Task: estimate the RPBE-D3//r2SCAN+rVV10 result for AlMe3 adsorbed on α-quartz SiO2(0001) with 9.7 F per nm² (coverage 0.70 per nm², reacted: split into AlC2H6F (with F from the surface, on F) and CH3 (on Si), 1 Al-C bond opened) (remark: not checked against measurements; counts from the monomer, though the vapour can be largely dimers; other products may be lower).
Answer: adsorption energy with surface reaction, referenced to the gas-phase molecule (exothermic negative) -1.16 eV